- PtS₂, Fe_Pt defect in a sheet, x_Fe = 25%: TASK net spin magnetic moment per cell 2 μ_B, highest spin magnetic moment among all atomic sites 2.452 μ_B
- Fr₂NaFeCl₆ (Fm-3m, No. 225), Ti_Fe defect, site fraction 1/4: r²SCAN+rVV10 (remark: doubtful: the moment doesn't fit the electron count, so bands are partly filled on this k-mesh) net spin magnetic moment per cell 14.52 μ_B, highest spin magnetic moment among all atomic sites 3.995 μ_B
- KScIn₂Br₆ (R3, No. 146), V_In⁰ defect (site 1 of 2), supercell size: 30 atoms: r2SCAN (remark: doubtful) net spin magnetic moment per cell 1 μ_B
- W₂MoVTe₈ (P3m1, No. 156), neutral vanadium-on-tungsten antisite defect (site 1 of 2), supercell size: 36 atoms: PBEsol (remark: doubtful: the moment doesn't fit the electron count, so bands are partly filled on this k-mesh) net spin magnetic moment per cell 3.524 μ_B, highest spin magnetic moment among all atomic sites 1.222 μ_B
- AgFeF4 (Cmcm), Mn substituting for Fe, 1 in 6: r2SCAN (remark: not the ground state) net spin magnetic moment per cell 29 μ_B, highest spin magnetic moment among all atomic sites 4.149 μ_B
- Zn₃Ta₂O₈ (C2/c, No. 15), Cr_Ta defect, site fraction 1/4: r²SCAN+rVV10 net spin magnetic moment per cell 1 μ_B, highest spin magnetic moment among all atomic sites 0.963 μ_B
- NaYCoWO₆ (P2₁, No. 4), Y_Na⁰ defect, supercell size: 40 atoms: PBEsol net spin magnetic moment per cell 10 μ_B, highest spin magnetic moment among all atomic sites 2.241 μ_B
- La₃AgSiSe₇ (P6₃, No. 173), Sb_Se defect (site 1 of 3), site fraction 1/28: r2SCAN net spin magnetic moment per cell 1 μ_B, highest spin magnetic moment among all atomic sites 0.235 μ_B